Relaxed structures from a DFT study of the reaction Si-O + HBr → Si-Br + H-O of one molecule with one Si-O bond in fluorosilicate glass (SiOF) with 7% F (modelled as Si36F8O68)

They can include metastable forms, forms that only their symmetry keeps from distorting, and reference structures, such as a clean host or a free molecule. Many lattices were held, and may come from another functional. Learned potentials proposed many of the starting structures, and made any amorphous part.

A cell of the film with the gas or its products, at a minimum along the reaction's path (1 Br, 8 F, 1 H, 68 O and 36 Si atoms), relaxed in r2SCAN+rVV10:
114
Lattice="11.5914 -0.0916 -0.1831 -0.0939 12.4355 0.1593 -0.1826 0.161 11.8605" pbc="T T T"
O 4.762 12.394 0.11
O 10.928 0.675 0.159
O 2.519 8.515 0.228
Si 8.822 3.791 0.333
F 5.61 7.705 0.292
Si 1.216 7.564 0.361
O 7.778 2.564 0.571
O 8.945 11.324 0.596
Si 10.537 11.559 0.638
O 1.726 6.058 0.674
Si 7.477 10.702 0.698
Si 3.18 5.398 0.892
Si 6.258 2.743 1.103
O 7.606 9.134 1.076
Si 5.301 -0.016 1.515
O 2.99 3.937 1.536
Si 6.589 7.956 1.507
O 0.368 8.155 1.586
O 8.994 4.515 1.75
F 0.783 2.613 1.789
O 7.372 6.592 1.793
O 6.47 11.398 1.784
O 5.815 1.459 1.938
F 3.982 6.292 1.925
F 6.168 3.996 2.072
O 11.012 11.184 2.139
O 9.919 6.81 2.311
Si 8.629 5.891 2.498
Si 1.996 3.241 2.589
O 3.916 12.162 2.621
Si 11.197 7.655 2.757
O 5.775 8.408 2.816
O 2.811 2.049 3.278
O 10.642 8.965 3.505
Si 10.407 10.56 3.508
O 1.408 4.339 3.598
Si 3.281 0.562 3.664
O 8.829 10.956 3.653
O 0.578 6.86 3.892
O 8.343 5.657 4.074
Si 5.349 8.017 4.311
O 1.9 12.168 4.306
Br 11.059 1.734 4.513
F 5.294 6.447 4.488
Si 0.659 5.387 4.567
O 3.884 8.628 4.593
O 6.288 11.472 4.584
O 10.749 4.816 4.707
O 11.166 11.102 4.824
O 4.345 0.684 4.881
Si 7.894 11.506 4.865
O 8.316 0.623 5.011
Si 9.206 4.85 5.183
O 8.601 3.344 5.251
O 6.431 8.575 5.372
Si 1.101 11.393 5.477
Si 9.151 1.862 5.607
O 1.773 9.922 5.625
Si 5.167 11.947 5.668
O 1.524 5.468 5.926
Si 3.288 9.43 5.865
O 8.13 10.49 6.119
O 4.224 10.723 6.118
O 9.151 5.569 6.622
Si 7.349 9.146 6.564
O 6.046 0.057 6.8
O 1.167 12.18 6.878
O 8.411 8.049 7.024
O 3.324 8.45 7.131
O 9.091 1.742 7.208
O 2.82 3.514 7.228
Si 2.02 4.909 7.343
O 0.175 1.963 7.66
Si 8.862 6.688 7.747
F 6.411 9.496 7.793
Si 1.05 0.663 8.031
O 4.905 2.059 8.015
O 2.913 6.031 8.084
Si 5.791 0.725 8.238
F 0.723 4.644 8.249
H 0.185 2.711 8.271
Si 2.621 7.613 8.302
O 1.014 7.823 8.307
Si 3.403 2.521 8.383
O 2.494 1.196 8.557
O 10.165 7.012 8.639
Si 8.498 2.021 8.676
O 7.699 6.153 8.73
O 8.049 3.565 8.848
O 7.202 1.092 8.916
Si 11.358 7.963 9.133
O 10.952 9.542 9.115
O 0.199 12.205 9.317
O 4.916 12.137 9.366
Si 7.37 4.834 9.592
O 3.441 3.395 9.742
O 5.763 4.703 9.694
O 3.223 8.112 9.704
O 9.614 1.635 9.769
O 1.743 10.3 10.132
Si 0.199 10.791 10.087
F 0.425 2.493 10.556
Si 4.542 4.183 10.616
Si 2.895 9.324 10.722
O 0.181 7.682 10.845
Si 5.074 11.502 10.828
Si 10.595 2.04 10.981
O 4.208 10.169 10.988
O 8.008 4.957 11.085
O 6.614 11.09 11.105
O 3.828 5.415 11.384
O 11.153 10.849 11.388
O 5.12 3.142 11.705
O 10.049 3.376 11.688

A cell of the film after the reaction (1 Br, 8 F, 1 H, 68 O and 36 Si atoms), relaxed in r2SCAN+rVV10:
114
Lattice="11.5914 -0.0916 -0.1831 -0.0939 12.4355 0.1593 -0.1826 0.161 11.8605" pbc="T T T"
O 4.756 12.386 0.114
O 10.899 0.671 0.162
O 2.527 8.518 0.23
Si 8.825 3.793 0.337
F 5.587 7.673 0.295
Si 1.222 7.57 0.359
O 7.782 2.564 0.569
O 8.948 11.289 0.605
Si 10.535 11.553 0.644
O 1.726 6.064 0.679
Si 7.471 10.688 0.694
Si 3.172 5.386 0.895
Si 6.263 2.739 1.103
O 7.581 9.116 1.056
O 2.962 3.915 1.51
Si 6.573 7.937 1.501
O 0.369 8.166 1.579
Si 5.208 12.412 1.676
F 0.774 2.569 1.801
O 8.997 4.511 1.758
O 7.367 6.58 1.79
O 6.466 11.384 1.783
O 5.823 1.451 1.933
F 3.975 6.253 1.95
F 6.168 3.987 2.076
O 11.017 11.192 2.147
O 9.918 6.815 2.293
Si 8.631 5.893 2.496
Si 1.984 3.225 2.582
O 3.918 12.162 2.628
Si 11.194 7.659 2.746
O 5.766 8.393 2.812
O 2.817 2.052 3.284
O 10.64 8.965 3.501
Si 10.41 10.561 3.513
O 1.392 4.334 3.576
Si 3.283 0.564 3.669
O 8.832 10.957 3.659
O 0.577 6.859 3.876
O 8.354 5.672 4.076
Si 5.354 8.013 4.314
O 1.901 12.172 4.312
Br 11.062 1.736 4.517
F 5.305 6.444 4.502
Si 0.662 5.389 4.553
O 3.889 8.623 4.598
O 6.292 11.479 4.585
O 10.755 4.825 4.719
O 11.169 11.099 4.83
O 4.347 0.686 4.887
Si 7.898 11.512 4.869
O 8.32 0.628 5.011
O 8.604 3.352 5.241
Si 9.21 4.857 5.185
O 6.442 8.581 5.362
Si 1.104 11.394 5.482
Si 9.152 1.871 5.605
O 1.779 9.924 5.627
Si 5.172 11.95 5.67
O 1.549 5.47 5.899
Si 3.294 9.43 5.867
O 8.13 10.498 6.125
O 4.231 10.723 6.117
O 9.144 5.569 6.628
Si 7.352 9.15 6.562
O 6.049 0.061 6.803
O 1.168 12.179 6.885
O 8.415 8.053 7.023
O 3.33 8.452 7.135
O 9.088 1.758 7.206
O 2.81 3.515 7.23
Si 2.013 4.912 7.326
O 0.172 1.96 7.663
Si 8.864 6.694 7.75
F 6.407 9.491 7.789
Si 1.051 0.664 8.037
O 4.902 2.066 8.009
O 2.897 6.031 8.081
Si 5.791 0.735 8.238
F 0.696 4.656 8.206
H 0.181 2.712 8.27
Si 2.617 7.615 8.3
O 1.012 7.838 8.299
Si 3.401 2.526 8.383
O 2.494 1.2 8.562
O 10.169 7.017 8.638
Si 8.496 2.035 8.674
O 7.704 6.166 8.742
O 8.051 3.579 8.85
O 7.2 1.108 8.916
Si 11.361 7.969 9.132
O 10.951 9.547 9.124
O 0.201 12.207 9.325
O 4.916 12.149 9.368
Si 7.373 4.845 9.6
O 3.445 3.401 9.743
O 5.766 4.712 9.701
O 3.219 8.105 9.706
O 9.614 1.647 9.765
O 1.748 10.3 10.131
Si 0.204 10.793 10.093
F 0.428 2.477 10.569
Si 4.545 4.186 10.619
Si 2.9 9.322 10.72
O 0.193 7.683 10.84
Si 5.075 11.504 10.825
Si 10.589 2.039 10.985
O 4.218 10.164 10.975
O 8.011 4.964 11.093
O 6.617 11.1 11.101
O 3.829 5.415 11.391
O 11.165 10.852 11.397
O 5.123 3.143 11.706
O 10.053 3.38 11.691

A cell of the film after the gas was taken out (8 F, 68 O and 36 Si atoms), relaxed in r2SCAN+rVV10:
112
Lattice="11.5914 -0.0916 -0.1831 -0.0939 12.4355 0.1593 -0.1826 0.161 11.8605" pbc="T T T"
O 5.011 0.033 -0.002
O 5.373 3.198 -0.042
O 10.645 0.757 0.346
F 5.891 7.175 0.295
Si 0.818 7.51 0.279
O 2.026 8.595 0.269
Si 8.911 4.235 0.412
O 1.426 6.031 0.503
O 8.893 11.112 0.591
Si 10.43 11.584 0.613
Si 2.829 5.306 0.776
Si 7.425 10.51 0.768
O 7.792 3.245 1.021
O 7.517 8.962 1.233
Si 6.231 3.003 1.299
O 2.56 3.803 1.293
O 11.402 7.785 1.299
Si 5.51 0.062 1.543
O 9.5 5.138 1.608
Si 6.566 7.716 1.618
O 6.098 1.522 1.886
F 3.588 6.117 1.909
O 6.559 11.358 1.858
O 11.094 11.175 2.018
O 7.391 6.516 2.301
F 5.718 4.036 2.382
F 0.874 2.235 2.481
Si 2.14 3.16 2.707
O 5.416 8.172 2.651
O 4.178 12.262 2.716
Si 8.785 5.921 2.839
Si 11.22 7.685 2.905
O 3.361 2.262 3.244
O 9.751 7.131 3.264
Si 10.732 10.648 3.493
O 11.265 9.132 3.593
Si 3.688 0.767 3.748
O 1.753 4.328 3.726
O 0.763 6.797 3.699
O 9.14 10.842 3.776
O 8.58 4.962 4.126
Si 5.262 7.871 4.226
O 2.321 0.129 4.273
F 5.296 6.317 4.511
Si 0.954 5.443 4.561
O 11.112 4.763 4.799
O 3.865 8.445 4.765
O -0.105 11.561 4.839
O 6.814 11.732 4.797
O 4.785 0.806 4.936
O 6.508 8.563 4.99
Si 8.36 11.354 5.109
Si 9.609 4.421 5.266
O 9.454 2.822 5.374
Si 1.383 11.64 5.434
O 2.018 10.16 5.503
O 9.227 0.19 5.554
Si 5.522 12.009 5.733
O 1.822 5.775 5.878
Si 3.455 9.543 5.876
O 4.566 10.715 5.853
O 8.325 10.116 6.163
Si 9.606 1.539 6.34
Si 7.429 8.783 6.291
O 8.367 7.504 6.469
O 9.332 5.109 6.709
O 11.12 1.496 6.912
O 1.379 12.277 6.911
O 6.032 12.373 7.219
O 2.993 3.802 7.254
Si 2.2 5.205 7.329
O 3.364 8.847 7.322
O 8.556 1.693 7.543
Si 8.92 6.435 7.536
F 6.493 8.941 7.561
Si 0.718 0.778 7.833
O 4.371 1.638 7.914
F 0.853 4.935 8.137
O 3.057 6.327 8.111
O 10.162 7.098 8.311
O 1.038 7.983 8.303
Si 5.476 0.568 8.391
Si 3.178 2.622 8.359
Si 2.655 7.876 8.389
O 1.807 1.783 8.466
O 7.756 6.115 8.609
Si 8.043 2.015 9.016
Si 11.268 8.034 8.986
O 10.856 9.613 9.016
O -0.029 12.273 9.133
O 7.827 3.59 9.185
O 6.642 1.257 9.274
O 4.708 11.858 9.477
Si 7.309 5.023 9.699
O 3.585 3.316 9.759
O 5.699 4.996 9.83
O 3.123 8.3 9.87
Si 0.059 10.903 9.97
O 9.133 1.52 10.093
O 1.615 10.464 10.124
F 0.049 2.34 10.49
Si 4.516 4.272 10.664
O -0.121 7.673 10.714
Si 2.623 9.449 10.894
Si 4.951 11.381 10.998
Si 10.282 2.052 11.09
O 8.042 5.316 11.124
O 6.451 10.794 11.21
O 3.567 5.4 11.325
O 11.024 11.035 11.254
O 3.9 10.243 11.432
O 9.931 3.499 11.691
